DFT results

| formula | space group | case | method | remark | result |
|---|---|---|---|---|---|
| m-hafnium dioxide | - | As incorporated on the Hf sublattice, net spin 0 μB at charge -3 and 1 μB at charge -4 | HSE06 hybrid DFT | one charge is never the lowest (negative U); the same atoms are lower as another defect; a lower electronic state was found; it has rearranged away from the named sites; such energies were too low in their lab check | vertical optical transition energy for electron ionization at q = -4 3.00 eV |
| baddeleyite (zirconium oxide) | - | In incorporated on the Zr sublattice, net spin 1 μB at charge 0 and 0 μB at charge -1 | HSE06 hybrid DFT | the same atoms are lower as another defect; the host also self-traps holes; such energies were too low in their lab check | vertical photoionization energy for hole emission from charge state 0 2.13 eV |
| beta-silicon nitride | - | Ta incorporated on the Si sublattice, net spin 1 μB at charge -2 and 0 μB at charge -3 | DD-r²SCAN | such values missed their lab check | vertical optical transition energy for electron ionization at q = -3 2.60 eV; photon energy of vertical emission on hole capture at charge -3, if radiative 4.35 eV |
| alpha-quartz silicon dioxide | - | Ir in an interstitial position, net spin 0 μB at charge -1 and 1 μB at charge -2, in a metastable form at charge -2 | HISS | such values missed their lab check | vertical optical transition energy for electron ionization at q = -2 2.06 eV; photon energy of vertical emission on hole capture at charge -2, if radiative 6.91 eV |
| monoclinic HZO | Pc, monoclinic | Ga incorporated on the Hf sublattice, net spin 1 μB at charge 0 and 0 μB at charge -1 | r2SCAN meta-GGA | the same atoms are lower as another defect; the host also self-traps holes; such energies were too low in their lab check | vertical photoionization energy for hole emission from charge state 0 1.35 eV |
| zinc-blende SiGe | F-43m | vacancy of Si next to interstitial F, an ordered alloy, net spin 2 μB at charge -1 and 1 μB at charge -2 | DD-r²SCAN | the same atoms are lower as another defect; the spin is unsure; such values missed their lab check | vertical optical transition energy for electron ionization at q = -2 0.24 eV; photon energy of vertical emission on hole capture at charge -2, if radiative 0.86 eV |
| diamond-cubic Ge | Fd-3m | vacancy of Ge next to interstitial F, net spin 2 μB at charge -1 and 1 μB at charge -2 | r2SCAN meta-GGA | the spin is unsure; a lower electronic state was found; such energies were too low in their lab check | vertical optical transition energy for electron ionization at q = -2 0.18 eV; photon energy of vertical emission on hole capture at charge -2, if radiative 0.27 eV |
| beta-gallia | - | Tc incorporated on the Ga sublattice, on the Ga site with 6 O neighbours at a mean 2.00 Å, net spin 2 μB at charge +2 and 3 μB at charge +1 | HSE06 hybrid DFT | the host also self-traps holes; such energies were too low in their lab check | vertical photoionization energy for hole emission from charge state +2 1.87 eV |
| gallium(III) nitride | - | Nb incorporated on the Ga sublattice, net spin 1 μB at charge +1 and 2 μB at charge 0 | DD-r²SCAN | such values missed their lab check | vertical optical transition energy for electron ionization at q = 0 1.17 eV; photon energy of vertical emission on hole capture at charge 0, if radiative 2.52 eV |
| monoclinic IGZO | P2/m, monoclinic | interstitial Ga, with its cations ordered, net spin 0 μB at charge +3 and 1 μB at charge +2, in a metastable form at charge +3 | r2SCAN meta-GGA | the same atoms are lower as another defect; one charge is never the lowest (negative U); such energies were too low in their lab check | vertical optical transition energy for electron ionization at q = +2 1.05 eV; photon energy of vertical emission on hole capture at charge +2, if radiative 0.74 eV |
| diamond cubic Si | Fd-3m | interstitial Ti, net spin 3 μB at charge +1 and 2 μB at charge 0 | HSE06 hybrid DFT | this level is far from its measurements; such energies were too low in their lab check | vertical optical transition energy for electron ionization at q = 0 0.13 eV; photon energy of vertical emission on hole capture at charge 0, if radiative 1.01 eV; vertical photoionization energy for hole emission from charge state +1 1.10 eV |
| hexagonal lanthanum(III) oxide | - | vacancy on the La sublattice, net spin 1 μB at charge 0 and 0 μB at charge -1, in a metastable form at charge 0 | DD-r²SCAN | the same atoms are lower as another defect; the host also self-traps holes; such values missed their lab check | vertical photoionization energy for hole emission from charge state 0 2.47 eV |
| α-aluminium oxide | - | Sb incorporated on the Al sublattice, net spin 1 μB at charge -3 and 0 μB at charge -4, in a metastable form at charge -3 | r2SCAN meta-GGA | one charge is never the lowest (negative U); an unsure charge correction; such energies were too low in their lab check | vertical optical transition energy for electron ionization at q = -4 2.07 eV; photon energy of vertical emission on hole capture at charge -4, if radiative 5.08 eV |